Computed values

| Compound | Symmetry | Case | Method | Remark | Result |
|---|---|---|---|---|---|
| LaHf2In3 | P4/mmm | - | r2SCAN meta-GGA | - | E_f -0.27 eV/atom |
| Rb4AlGa3Si2Ge2 | Imm2 | +2.4% strain along [001], no Poisson relaxation | DFT (PBEsol) | without LO-TO splitting | highest Γ-point phonon frequency 411 cm⁻¹ |